Simulation summary

Task: estimate the r2SCAN+rVV10 result for ZnEt2 adsorbed on bare WC(0001), ending in W (molecular adsorbate, areal density 1.14 nm⁻²) (remark: at best metastable, as a reacted form is lower in r2SCAN+rVV10).
Answer: length of the shortest adsorbate-to-surface Zn-W bond 2.57 Å, length of the shortest adsorbate-to-surface C-W bond 2.77 Å, largest change in Zn-C bond length on adsorption 0.072 Å and largest C-C bond length change upon adsorption -0.012 Å